Calculated properties

Q: What does LDA + Kubo-Greenwood on PBEsol geometries give for C atoms randomly occupying interstitial sites in NiAl (space group Pm3̄m) (6.1 per 100 host lattice sites, initially placed at the site picked by a machine-learned interatomic potential, static ions, orientationally averaged) (remark: not checked against measurements; the interstitials may not be on their most stable site; another site could change it twofold or more; many interstitials left their starting site)?
A: The ρ_res is 86.2 uOhm cm and the specific residual resistivity of the defects ρ_0/c is 14 μΩ cm per % of sites.

Task: estimate the B2GP-PLYP-D3(BJ)//ωB97X-D3(BJ) result for the gas-phase ion-pair formation e⁻ + BuPO3H2 → CH2CH2P(O)(OH)2⁻ (rearranged) + C2H5⁺ + e⁻ (parent molecule: butylphosphonic acid) (remark: not checked against measurements).
Answer: thermodynamic threshold (T = 0 K) 8.31 eV

Task: estimate the HSE06 on r²SCAN geometries result for an In atom (bonded to 6 O at 2.08 to 2.40 Å) in InGaZnO₄ (amorphous) (pristine structure from quench run 6) (remark: such values missed their lab check, which had only other elements; a learned potential made the glass; the sign means little, as η is near 1).
Answer: ¹¹⁵In quadrupolar coupling constant C_Q 177 MHz

Task: estimate the PBE0-D3(BJ)/SMD//B3LYP-D4 with 12 explicit outer waters result for the reaction [Al(H₂O)₆]³⁺ + NH₂OH ⇌ [Al(NH₂OH)(H₂O)₅]³⁺ + H₂O in aqueous solution (ligand, in any protonation state: hydroxylamine) (remark: the same calculation in ωB97M-V/SMD missed its lab check; the method's mean absolute error on like measurements is 2.2 log units).
Answer: log stability constant (log₁₀ K) at 25 °C 4.9

Q: What does DFT-PBEsol give for polar orthorhombic (Pca21) Hf0.5Zr0.5O2 with Mo on 12.5% of the cation sites and compensating vacancies on 6.25% of the cation sites (stress-free, one quasi-random Zr14Hf12Mo4O64 cell, single domain, axis 1 the long one and 3 along the polarization as counted from fluorite) (remark: not checked against measurements)?
A: The e31 is -1.85 C/m², the e32 is -0.94 C/m², the e15 is -0.19 C/m² and the e24 is 0.31 C/m².

Q: What does DFT-r2SCAN give for wurtzite-structure Al₀.₇₅Sc₀.₂₅N with 8.33% of its cation sites occupied by La ((0001)-oriented film at -2% biaxial strain, single Al₃₂Sc₁₂La₄N₄₈ special quasirandom structure, monodomain) (remark: not checked against measurements)?
A: The elastic stiffness constant C11 is 287 GPa, the elastic stiffness constant C12 is 156 GPa, the elastic stiffness constant C13 is 118 GPa, the elastic stiffness constant C33 is 260 GPa and the elastic stiffness constant C44 is 72 GPa.

Q: What does transition-state theory on optB88-vdW//r²SCAN+rVV10 give for the reaction [CH3S]* + MoCl5 → Cl* + [CH3S]MoCl4* at a full inhibitor layer of methanethiol (bound by MeSH → CH3S* + ½ H2; 8.1 per nm²) on pristine W(110) (cell footprint 1.48 nm², gas pressure set to 10 Pa) (remark: not checked against measurements; a lower path may exist; each molecule is taken to wait as the bound ion; from a constrained structure, not a true saddle; with estimated vibrations)?
A: The log10 of the reaction probability at 400 °C is -13.6.

Q: What does r²SCAN on r²SCAN+rVV10 geometries give for one NH3 molecule in hydrogenated amorphous silicon carbonitride (SiCN:H) with 21% H (modelled as Si46N32C26H28) (at one cell's lowest site, centred 1.89 Å from the nearest atom of the undisturbed glass, closest contact H to H 1.30 Å) (remark: not checked against measurements; the glass is a bond-switching model; bonds of the glass change; for the intact gas, which may also react with the glass)?
A: The insertion energy (from the gas phase, negative when bound) is -0.31 eV.

Task: estimate the r²SCAN+rVV10//rev-vdW-DF2 result for H scission step SiHOC(CF₃)(CHC(CF₃)(O))* → SiOC(CF₃)(CHC(CF₃)(O))* + H* on the (211) facet of Ir (remark: not checked against measurements).
Answer: Δ_rE for separately adsorbed species -1.33 eV

Task: estimate the scalar-relativistic CCSD(T) result for a free pair of neutral oxygen and barium atoms (b = 0 trajectory on the lowest electronic state found, as a function of relative translational energy) (remark: not checked against measurements).
Answer: classical turning point at 1000 eV 0.4775 Å and classical turning point at 3000 eV 0.312 Å

Task: estimate the r²SCAN-D4/SMD//B3LYP-D4 with no outer waters result for the complexation equilibrium [Ni(H₂O)₆]²⁺ + C₂H₄NO₂⁻ ⇌ [Ni(C₂H₄NO₂)(H₂O)₄]⁺ + 2 H₂O in water (ligand, in any protonation state: acetohydroxamate) (remark: the same calculation in ωB97M-V/SMD missed its lab check; the method's mean absolute error on like measurements is 8.8 log units; a structure keeps a stray imaginary mode).
Answer: log stability constant (log₁₀ K) at 25 °C 17.8

Task: estimate the DFT-r2SCAN result for an In atom (with a share of the trapped electrons; neighbours O at 2.09, 2.10, 2.17, 2.21 and 2.63 Å; nearest metal In at 2.96 Å; 2.31 Å from the defect) at an O vacancy holding one H (charge -1; as H on metal; the missing O was bonded to 4 In; nearest metals In at 1.9 Å, In at 2.2 Å, In at 2.3 Å, In at 2.7 Å and Zn at 2.9 Å) in a-InZnO (In:Zn = 1:2) (remark: not checked against measurements; a learned potential made the glass; it may ionize in a larger cell; metals trap two of the electrons, and in HSE06 such forms are almost never as stable as charge +1; without the cell's charged background, about 0.2 eV higher per unit of positive charge; with the core hole its sign may differ).
Answer: In 1s binding energy shift in the initial-state approximation, relative to the In mean in the pristine film 0.05 eV and initial-state In 1s core-level shift (CLS) from the same atom's binding energy in the pristine structure 0.02 eV

Task: estimate the DFT-r2SCAN result for InGaZnO₄ (space group R3m) doped with 3.1×10²¹ cm⁻³ H on 6.25% of the O sites (crystal with Ga and Zn in separate layers, periodic array of neutral dopants, site beside 1 Ga and 3 Zn, at the undoped r2SCAN lattice, no spin-orbit coupling) (remark: not checked against measurements).
Answer: rms electron–defect scattering matrix element of the dopant multiplied by supercell volume Ω, for q = 1.12 Å⁻¹ at 2.69 eV from the conduction band edge 140 eV Å³

Task: estimate the r²SCAN ΔSCF on HSE06 geometries result for an As atom (bonded to 2 Ga at 2.40 to 2.50 Å and 2 In at 2.64 to 2.72 Å; 3.2 Å from the defect's centre; 4.0 Å into the In0.5Ga0.5As from the interface) at O on As's site with added H (charge +2; 3.0 Å into the In0.5Ga0.5As from the interface) in a stack of Al₂O₃ on the As-terminated In₀.₅Ga₀.₅As(001) surface (remark: atoms' shifts narrowly missed their lab check; one small model of the interface; the alloy is an ordered stand-in).
Answer: As 3d chemical shift relative to the same atom in the absence of the defect 0.54 eV

Task: estimate the DFT-r2SCAN result for an O atom (bonded to 4 In; 3.37 Å from the defect) at an O vacancy (charge 0; the missing O was bonded to 3 In and 1 Zn; nearest metals Zn at 1.9 Å, In at 2.0 Å, In at 2.1 Å, In at 2.3 Å and In at 3.7 Å) in amorphous In-Ga-Zn-O (In:Ga:Zn = 4:1:1) (remark: not checked against measurements; a learned potential made the glass; it may ionize in a larger cell; with the core hole its sign may differ).
Answer: O 1s binding energy shift in the initial-state approximation, relative to the O mean in the pristine film 0.39 eV and initial-state O 1s core-level shift (CLS) from the same atom's binding energy in the pristine structure -0.05 eV

Task: estimate the r²SCAN-D4/SMD//B3LYP-D4 result for Ge-Ge bond scission by HF(aq) in Ge(GeH₃)(SiH₃)(OH)-GeH₃ (a molecular model of SiGe) (extra explicit H2O: 3, etchant: 1 mol/L, pathway: direct, no adduct) (remark: this method missed its lab check; ωB97M-V's barriers for Ge and SiGe are far above those from measured etch rates).
Answer: Gibbs energy of activation at 25 °C taken as the largest increase from the reactants or any preceding minimum 126.4 kJ/mol and log10 of the Eyring rate constant per bond (s⁻¹) at 25 °C and 1 M etchant -9.4